Simulation summary

Formula, Symmetry, Case, Theory, Result
HfMo3C4 (hafnium molybdenum carbide), "Cmmm, orthorhombic", -, r²SCAN, atomic volume 10.8 Å³ per atom
RbVI6 (rubidium vanadium iodide), "C2/m, monoclinic", -, PET-OMat-S (machine-learned potential), heat of formation -0.69 eV atom⁻¹
V5Ag intermetallic, "Cmmm, orthorhombic", -, SOGGA11, mean density of states in a window of roughly ±0.2 eV centred on EF 1.141 states/eV per atom
GaIn3N2Sb2, "Cm, monoclinic", -, HSE12s, atomic volume 22.0 Å³ per atom
Mn4FeGa, C2/m, -, HSE, mean density of states in a window of roughly ±0.4 eV centred on EF 0.419 states/eV per atom; near-EF spin polarization -41.75 %; largest local spin magnetic moment μ_spin 4.237 μB
CuPSe, "Pnma, orthorhombic", -, r²SCAN, crystallographic density Dx 4.965 g/cm3; ⟨dNN⟩ 2.224 Å; lattice parameter a 11.52 Å; cell parameter along the b axis 3.722 Å; unit cell dimension c 5.415 Å; mean Se-site bond distance (CN = 4) 2.374 Å
BaCa2S3, Immm, -, PET-OMat-S (machine-learned potential), compression modulus 43 GPa
Co2CaSiSb, "I4mm, tetragonal", -, r²SCAN, mean density of states in a window of roughly ±0.2 eV centred on EF 0.539 states/eV per atom
Nb4CuAl intermetallic, "I422, tetragonal", -, r²SCAN, atomic volume 16.7 Å³ per atom
HfSe2, Pca21, -, HSE, heat of formation -1.33 eV atom⁻¹
Ga4In2AuAgLa2, "C2, monoclinic", -, r²SCAN, heat of formation -0.60 eV atom⁻¹
half-Heusler SnPdHf, "F-43m, cubic", under biaxial strain of +1.2% in the (111) plane, r²SCAN, calculated band gap 0.36 eV